r²SCAN run on a-InGaZnO4 (cooling rate 3 K/ps), O atom (bonded to 1 Ga and 2 Zn; 2.74 Å from the defect) at interstitial H (charge -1; as a hydroxyl; nearest metals Ga at 2.4 Å, Zn at 2.5 Å, Ga at 2.5 Å, Zn at 2.7 Å and Zn at 2.8 Å) (remark: not checked against measurements; a learned potential made the glass; it may ionize in a larger cell; metals trap two of the electrons, and in HSE06 such forms are almost never as stable as charge +1; includes a lasting rearrangement of the glass; without the cell's charged background, about 0.2 eV higher per unit of positive charge; with the core hole its sign may differ) finished: O 1s BE shift (initial state only) vs. mean O BE of the defect-free film = -0.31 eV, defect-induced initial-state shift in the O 1s binding energy of the same atom = -0.19 eV
ωB97X-D3(BJ) run on gaseous SiCl3(CH2CHCH3) finished: magnitude of the dipole moment = 1.97 D
ωB97M-V//ωB97X-D3(BJ) run on gas-phase dissociation SeCl(OEt)⁺ → Se(OEt)⁺ + Cl (remark: not checked against measurements) finished: energy of dissociation at 0 K = 2.64 eV
r²SCAN on HSE06 geometries run on diamond cubic silicon, interstitial Zr, charge +1, spin 3/2, about Td symmetry, nucleus: Si with 4 Si at 2.32 to 2.47 Å and 1 Zr at 2.53 Å, 2.53 Å from the atom with the most spin, mean of 4 alike (remark: the isotropic part lacks core polarization) finished: isotropic part of the ²⁹Si hyperfine tensor = -0.87 MHz, anisotropic part b of the silicon-29 hyperfine interaction (where A∥ = a + 2b) = -1.00 MHz
ωB97M-V//ωB97X-D3(BJ) run on dissociative attachment process e + ZrCl2I → Cl⁻ + ZrClI in the gas phase (remark: not checked against measurements) finished: 0 K thermochemical threshold energy = 1.65 eV
LAK on r²SCAN geometries run on In-Ga-Zn oxide (amorphous, 1:2:1 metal atomic ratio), O atom (neighbours Ga at 1.85 Å (which has 4 O), Zn at 1.94 Å (5 O), In at 2.10 Å (6 O); H at 2.10 Å; 2.1 Å from the defect) at interstitial H (charge 0; as unbonded H; nearest metals Zn at 2.3 Å, Ga at 2.5 Å, Zn at 2.7 Å, Ga at 2.7 Å and In at 2.7 Å) (remark: a learned potential made the glass; this form is never the stable one in HSE06) finished: s-projected atomic spin population (PAW sphere) = 0.009 electrons, p-projected spin density integrated over the atomic PAW sphere = 0.103 electrons
harmonic transition-state theory on optB88-vdW//rev-vdW-DF2 run on elementary step NH3* + I* → NH2* + HI* on Rh(111) (remark: the same calculation in rev-vdW-DF2 missed its lab check on barriers; only an estimate, as no saddle converged) finished: log10(k_f/s⁻¹) at 200 °C, per site at unit coverages = -12.4, log10(k_f/s⁻¹) at 300 °C, per site at unit coverages = -8.0, log10(k_f/s⁻¹) at 400 °C, per site at unit coverages = -4.8, log10 of the backward rate constant in site⁻¹ s⁻¹ at 300 °C and unit coverages = 9.1
ωB97X-D3(BJ) run on MoHCl3···Al(CH3)2Cl product complex formed by gas-phase ligand exchange between MoCl4 and AlH(CH3)2, triplet finished: Mo–Cl distance (bond broken in the reaction) = 2.52 Å, molybdenum-chlorine bond order from Mayer analysis for the bond that the reaction breaks = 0.55, Al–H distance (bond broken in the reaction) = 3.63 Å, aluminum-hydrogen bond order from Mayer analysis for the bond that the reaction breaks = 0.00, r(Mo–H) for the bond made in the reaction = 1.65 Å, Mo-H MBO (bond formed on reaction) = 0.98